Simulation summary

ScPSe2S2 (P-1)
functional: r²SCAN+rVV10
band centre from the valence band top (filled shells, S 3p): -2.60 eV